{"compound": "Sb2Te3 (antimony(III) telluride)", "system": "primary knock-on tellurium atom, tetradymite structure, PKA bonded to 3 Sb, 140-atom supercell at 0 K, r2SCAN+rVV10 lattice, recoil about 3° off a bond axis, pointing away from that neighbour, 86° from the nearest bond direction, 122° from the c axis, impact parameter 1.2 Å with the Te atom 3.7 Å ahead, single trajectory at 11.9 eV recoil energy", "method": "PBEsol on r2SCAN geometries", "remark": "not checked against measurements", "maximum potential energy along the trajectory relative to the perfect crystal [eV]": 8.12}
{"compound": "Si2N2O (disilicon dinitride oxide)", "system": "primary knock-on oxygen atom, sinoite structure, axes c < b < a, PKA bonded to 2 Si, 200-atom supercell, 0 K, recoil about 3° off the line of one of its bonds, towards that neighbour, 3° from the nearest bond direction, 84° from the c axis, impact parameter 0.1 Å to the Si atom 1.6 Å ahead, single trajectory at 51.4 eV PKA energy", "method": "r2SCAN molecular dynamics", "remark": "the pseudopotentials are a few % off in the closest collision", "excess potential energy over the defect-free crystal at t = 27.65 fs [eV]": 21.41, "excess potential energy over the defect-free crystal at t = 42.01 fs [eV]": 34.81, "excess potential energy over the defect-free crystal at t = 63.47 fs [eV]": 39.57, "excess potential energy over the defect-free crystal at t = 92.6 fs [eV]": 39.75, "excess potential energy over the defect-free crystal at t = 140.19 fs [eV]": 35.35, "excess potential energy over the defect-free crystal at t = 210.32 fs [eV]": 32.78}
{"compound": "HfO2 (hafnia)", "system": "primary knock-on hafnium atom, monoclinic P2_1/c baddeleyite structure with a < b < c and β = 99°, CN = 7 (O), 192-atom cell, 0 K, knock-on direction [0.39 -0.19 -1], 57° off aiming at a bonded neighbour, line of flight 1.2 Å from the O atom 3.5 Å in front, one MD trajectory after a 42.8 eV recoil", "method": "RPBE on r2SCAN geometries", "remark": "not checked against measurements; may be off, as a trajectory didn't conserve energy well", "maximum potential energy along the trajectory relative to the perfect crystal [eV]": 29.41}
{"compound": "InGaZnO4", "system": "recoiling O atom, layered, Ga/Zn-ordered structure, axes b < a < c, bonded to 3 In and 1 Zn, 182-atom cell at 0 K, kicked about 3° off [100], 60° from pointing at a bonded neighbour, on a line that passes 0.9 Å from the In atom 3.9 Å ahead, one trajectory after a recoil of 14.3 eV", "method": "r2SCAN molecular dynamics", "remark": "may depend on the k-points and the cell's size", "excess potential energy over the defect-free crystal at t = 2.57 fs [eV]": 0.55, "excess potential energy over the defect-free crystal at t = 4.29 fs [eV]": 1.30, "excess potential energy over the defect-free crystal at t = 6.02 fs [eV]": 2.18, "excess potential energy over the defect-free crystal at t = 8.72 fs [eV]": 3.46, "excess potential energy over the defect-free crystal at t = 12.56 fs [eV]": 5.01, "excess potential energy over the defect-free crystal at t = 19.03 fs [eV]": 7.58}
{"compound": "GaSb", "space_group": "F-43m", "system": "recoiling Sb atom, bonded to 4 Ga, 144-atom cell at 0 K, kicked about 3° off [100], 52° from pointing at a bonded neighbour, on a line that passes 2.0 Å from the Ga atom 4.7 Å ahead, one trajectory after a recoil of 13.1 eV", "method": "r2SCAN molecular dynamics", "excess potential energy over the defect-free crystal at t = 7.68 fs [eV]": 0.55, "excess potential energy over the defect-free crystal at t = 10.2 fs [eV]": 0.94, "excess potential energy over the defect-free crystal at t = 15.39 fs [eV]": 1.91, "excess potential energy over the defect-free crystal at t = 23.66 fs [eV]": 3.41, "excess potential energy over the defect-free crystal at t = 35.94 fs [eV]": 4.58, "excess potential energy over the defect-free crystal at t = 53.35 fs [eV]": 5.54}
{"compound": "cubic BN (boron nitride)", "space_group": "F-43m", "system": "primary knock-on nitrogen atom, primary knock-on atom with 4 bonds to B, given 29.7 eV of kinetic energy roughly 3° from [100], 52° from head-on with a bonded neighbor, aimed 0.2 Å wide of the N atom 3.6 Å ahead, one 184-atom simulation at 0 K", "method": "r²SCAN", "remark": "not checked against measurements", "maximum potential energy along the trajectory relative to the perfect crystal [eV]": 24.62}
{"compound": "GaN", "space_group": "P63mc", "system": "recoiling N atom, wurtzite structure, bonded to 4 Ga, 192-atom cell at 0 K, kicked about 3° off the line of one of its bonds, towards that neighbour, 3° from pointing at a bonded neighbour, 71° from the c axis, on a line that passes 0.1 Å from the Ga atom 1.9 Å ahead, one trajectory after a recoil of 29.7 eV", "method": "HSE06 on r2SCAN geometries", "remark": "not checked against measurements", "maximum potential energy along the trajectory relative to the perfect crystal [eV]": 25.46}